Computed values

## triclinic CsMnP₆O₁₈ (P1̄)
r2SCAN+U results
net magnetization: 0.11 T

## monoclinic K₂PuHfSe₄ (P2/m)
r2SCAN+rVV10 results
net magnetization: 0.31 T
Fermi-level spin polarization: 67 %